compound  case  method  remark  result
the gas-phase ion-pair formation e⁻ + BBr2(SH) → BBr(SH)⁺ + Br⁻ + e⁻  -  CCSD(T)//ωB97X-D3(BJ)  not checked against measurements  thermodynamic threshold (T = 0 K) 8.04 eV
a-HfO2 (6.7 OH/nm²)  inhibitor layer of chlorotrimethylsilane (bound by SiMe3Cl + H* → SiC3H9* + HCl), cell footprint 1.19 nm²  optB88-vdW//r2SCAN+rVV10  r2SCAN+rVV10 missed its lab check on layers' densities and losses; one patch of a glass that a learned potential made  saturation coverage, until sites run out or further molecules gain over 0.5 eV less than the first 3.3 molecules per nm²
Si  Sb–N complex (Sb_Si–N_i), charge +1, spin 1/2, about Cs symmetry, nucleus: Si with 3 Si at 2.34 to 2.36 Å and 1 Sb at 2.66 Å, 5.89 Å from the atom with the most spin  r2SCAN on HSE06 geometries  sensitive to the k-mesh  N↑ − N↓ in the atom's Voronoi cell 0.113 electrons
low quartz (SiO2)  Fe atom occupying a Si lattice site, charge -1, spin 5/2, about C2 symmetry, nucleus: Si with 4 O at 1.58 to 1.63 Å, 3.14 Å from the atom with the most spin, mean of 2 alike  r2SCAN on HSE06 geometries  the isotropic part lacks core polarization  isotropic hyperfine interaction with the ²⁹Si nucleus -6.07 MHz; b(²⁹Si) (A∥ = a + 2b) -0.74 MHz